At the r2SCAN level, Ta3InS6 in No. 189 shows a bulk elastic modulus of 38 GPa.
According to r2SCAN, InBa2TlO5 in No. 46 has a bulk elastic modulus of 97 GPa.